First-principles data

Hf2IrAl3 in P63/mmc
functional: DFT-r2SCAN
D(E) averaged from about 0.4 eV below to about 0.4 eV above E$_{F}$: 0.746 states/eV per atom

Nb$_{2}$PtGa$_{3}$ intermetallic in P6$_{3}$/mmc, no. 194, neutral platinum monovacancy, 36-atom supercell
functional: AM05
D(E) averaged from about 0.4 eV below to about 0.4 eV above E$_{F}$: 0.421 states/eV per atom